Simulation summary

compound  theory  remark  ΔH_298K for the reaction [eV]
gas–solid reaction Pt(CH₃)₂(CO)₂(g) + O₂(g) -> Pt(s) + 4 CO(g) + 3 H₂(g)  ωB97M(2) with measured sublimation enthalpies  the same calculation in ωB97M-V missed its lab check  -1.88